DFT results

We ran DFT (PBEsol) on GdTeSe$_2$O (No. 129) (on the lattice of LaTeSe2O) and found that its DOS near E$_F$ (about ±0.2 eV) is 0.158 states/eV per atom, its spin polarization near the Fermi level is -1.79 % and its maximum atom-resolved spin moment is 6.794 μ_B. When MgLu$_3$O (No. 47) (on the lattice of MgSc3O) is calculated with rVV10, the DOS near E$_F$ (about ±0.2 eV) is 0.678 states/eV per atom. We ran r2SCAN+rVV10 on Pd$_2$RhIn$_3$ (No. 164) and found that its DOS near E$_F$ (about ±0.2 eV) is 0.437 states/eV per atom. When ordered GaSb$_{0.75}$P$_{0.25}$ (No. 215) (-4.5% uniaxial strain along [111], other dimensions held) is calculated with DFT (r2SCAN), the DOS near E$_F$ (about ±0.2 eV) is 0.012 states/eV per atom, the elastic strain energy is 21.80 meV per atom and the uniaxial stress (+ tensile, − compressive) is -5.990 GPa. We ran r2SCAN+SOC on Li3O (P-31m) and found that its DOS near E$_F$ (about ±0.2 eV) is 0.103 states/eV per atom. We ran DFT (PBEsol) on Ta$_2$NbAu (No. 123) and found that its DOS near E$_F$ (about ±0.2 eV) is 0.879 states/eV per atom, its ⟨v$_F$⟩ is 3.858 10⁵ m/s, its G$_{Hill}$ is 62.55 GPa, its Hill-averaged Young's modulus is 170.3 GPa, its elastic stiffness constant C$_{11}$ is 276.1 GPa and its elastic stiffness constant C$_{12}$ is 178.3 GPa. We ran DFT (PBEsol) on FeGa2Te4 (P-42m) (-3.6% uniaxial strain along [001]) (remark: not the ground state) and found that its DOS near E$_F$ (about ±0.2 eV) is 0.471 states/eV per atom, its spin polarization near the Fermi level is -60.43 %, its maximum atom-resolved spin moment is 3.044 μ_B, its elastic strain energy is 3.976 meV per atom and its uniaxial stress (+ tensile, − compressive) is -1.132 GPa. When TaCuAl2 (P4/mmm) is calculated with DFT (r2SCAN), the DOS near E$_F$ (about ±0.2 eV) is 0.244 states/eV per atom, the ⟨v$_F$⟩ is 6.706 10⁵ m/s, the G$_{Hill}$ is 96.84 GPa, the Hill-averaged Young's modulus is 240.7 GPa, the elastic stiffness constant C$_{11}$ is 267.3 GPa and the elastic stiffness constant C$_{12}$ is 105.5 GPa. When AlB2-type ScB$_2$ (+3% uniaxial strain along [0001]) is calculated with rVV10, the DOS near E$_F$ (about ±0.2 eV) is 0.334 states/eV per atom, the ⟨v$_F$⟩ is 5.784 10⁵ m/s, the elastic strain energy is 9.475 meV per atom and the uniaxial stress (+ tensile, − compressive) is 9.758 GPa. When Ti$_2$Au$_2$CuZnAl$_2$ (No. 115) (on the lattice of Sc2Au2CuZnAl2) is calculated with DFT (LDA), the DOS near E$_F$ (about ±0.2 eV) is 0.757 states/eV per atom. We ran LAK on Rh$_5$Al (No. 123) and found that its DOS near E$_F$ (about ±0.2 eV) is 1.119 states/eV per atom. We ran hybrid DFT (HSE06) on Pd$_2$P (No. 225) (on the lattice of Cu2P) and found that its DOS near E$_F$ (about ±0.2 eV) is 0.474 states/eV per atom and its ⟨v$_F$⟩ is 8.068 10⁵ m/s. When Nb$_2$Ta (No. 12) (+0.5% uniaxial strain along [100]) is calculated with hybrid DFT (HSE06), the DOS near E$_F$ (about ±0.2 eV) is 1.200 states/eV per atom and the ⟨v$_F$⟩ is 5.404 10⁵ m/s. When BaMgZnGa$_2$ (No. 119) (+2% uniaxial strain along [110]) is calculated with DFT (LDA), the DOS near E$_F$ (about ±0.2 eV) is 0.466 states/eV per atom. When YCu$_4$Zn$_2$ (No. 139) (+2.25% biaxial strain in the (001) plane) is calculated with hybrid DFT (HSE06), the DOS near E$_F$ (about ±0.2 eV) is 0.397 states/eV per atom, the elastic strain energy is 9.393 meV per atom and the mean in-plane stress σ$_∥$ (positive = tensile) is 4.121 GPa. We ran DFT (r2SCAN) on TiCr$_5$Ga$_2$ (No. 115) and found that its DOS near E$_F$ (about ±0.2 eV) is 0.680 states/eV per atom. We ran rev-vdW-DF2 on AgGaSi5 (P4/mmm) (on the lattice of AgGaAl5) and found that its DOS near E$_F$ (about ±0.2 eV) is 0.405 states/eV per atom. When Si2GeSn (P3m1) (-2% biaxial strain in the (10-10) plane) is calculated with SCAN+rVV10, the DOS near E$_F$ (about ±0.2 eV) is 0.100 states/eV per atom. We ran DFT (LDA) on ordered Hf$_{0.5}$Zr$_{0.5}$Au (No. 99) and found that its DOS near E$_F$ (about ±0.2 eV) is 0.475 states/eV per atom and its ⟨v$_F$⟩ is 5.194 10⁵ m/s. We ran DFT (r2SCAN) on Au$_5$AgAl (No. 123) (remark: doubtful) and found that its DOS near E$_F$ (about ±0.2 eV) is 0.295 states/eV per atom. When Lu6Al2O (Fm-3m) is calculated with r2SCAN+rVV10, the DOS near E$_F$ (about ±0.2 eV) is 0.788 states/eV per atom. We ran DFT (r2SCAN) on SrPbP (No. 129) (at 4.5 GPa) and found that its DOS near E$_F$ (about ±0.2 eV) is 0.238 states/eV per atom. We ran DFT (PBEsol) on BaPtZnGa$_2$ (No. 119) and found that its DOS near E$_F$ (about ±0.2 eV) is 0.625 states/eV per atom, its free-carrier plasma energy averaged over all directions is 4.605 eV, its in-plane Drude plasma frequency is 4.771 eV, its intraband plasma frequency ω$_p$ (E ∥ c) is 4.254 eV, its mean ρ$_0$ × λ over crystal directions is 15.37 10⁻¹⁶ Ω m² and its ab-plane ρ × λ is 13.34 10⁻¹⁶ Ω m². We ran DFT (PBEsol) on ZnSnBi$_2$ (No. 122) (+1.5% uniaxial strain along [001]) and found that its DOS near E$_F$ (about ±0.2 eV) is 0.108 states/eV per atom, its elastic strain energy is 0.743 meV per atom and its uniaxial stress (+ tensile, − compressive) is 0.466 GPa. When VMoNbS$_6$ (No. 8) (-1% biaxial strain in the (001) plane) is calculated with rVV10, the DOS near E$_F$ (about ±0.2 eV) is 0.409 states/eV per atom, the elastic strain energy is 2.483 meV per atom and the mean in-plane stress σ$_∥$ (positive = tensile) is -2.328 GPa. We ran DFT (PBEsol) on MgCdPt2In2 (P-4m2) and found that its DOS near E$_F$ (about ±0.2 eV) is 0.410 states/eV per atom. We ran DFT (r2SCAN) on ordered In$_{0.25}$Ga$_{0.5}$Al$_{0.25}$As (No. 12) and found that its DOS near E$_F$ (about ±0.2 eV) is 0.349 states/eV per atom. We ran DFT (PBEsol) on Nb$_3$Mo$_5$ (No. 229) and found that its DOS near E$_F$ (about ±0.2 eV) is 0.496 states/eV per atom, its G$_{Hill}$ is 100.8 GPa, its Hill-averaged Young's modulus is 266.2 GPa, its elastic stiffness constant C$_{11}$ is 438.9 GPa, its elastic stiffness constant C$_{12}$ is 150.7 GPa and its elastic stiffness constant C$_{44}$ is 79.12 GPa. We ran rVV10 on PtCu$_2$Sn$_2$ (No. 187) and found that its DOS near E$_F$ (about ±0.2 eV) is 0.342 states/eV per atom. When HfTaAl4 (F-43m) is calculated with DFT (PBEsol), the DOS near E$_F$ (about ±0.2 eV) is 0.453 states/eV per atom, the G$_{Hill}$ is 95.90 GPa, the Hill-averaged Young's modulus is 234.1 GPa, the elastic stiffness constant C$_{11}$ is 283.1 GPa, the elastic stiffness constant C$_{12}$ is 67.98 GPa and the elastic stiffness constant C$_{44}$ is 88.82 GPa. When TiMoZn$_4$ (No. 123) is calculated with OFR2, the DOS near E$_F$ (about ±0.2 eV) is 0.416 states/eV per atom. We ran SG4 on Ta$_2$Nb$_3$Mn (No. 166) and found that its DOS near E$_F$ (about ±0.2 eV) is 0.540 states/eV per atom.